Crystal	Symmetry	Method	Electronic DOS in a window of about ±0.4 eV centered on the Fermi energy [states/eV per atom]
Pt₈S₄SbSe₁₁	No. 156	vdW-DF	0.253